Within r²SCAN, the point defect Cu(i) in WZ indium(III) phosphide (remark: may include the filling of a band) is found to have a binding energy of a single interstitial Cu atom of -1.97 eV.

The point defect Cu(i) in ordered Mg0.25Hg0.75Te (P-43m) was studied in r2SCAN+rVV10 (remark: may include the filling of a band), where its binding energy of a single interstitial Cu atom equals -1.40 eV.

The point defect Cu(i) in ordered Mg0.75Zn0.25Te (P-43m) was studied in r2SCAN+rVV10 (remark: may include the filling of a band), where its binding energy of a single interstitial Cu atom equals -2.08 eV.

The point defect Cu(i) in hafnium arsenide (Hf7As4) (C2/m) was studied in r²SCAN, where its binding energy of a single interstitial Cu atom equals -0.48 eV, its volume change on inserting one Cu atom equals 9.5 Å³ and its difference in total cell magnetic moment (with minus without one interstitial Cu atom) equals -1.52 μ_B.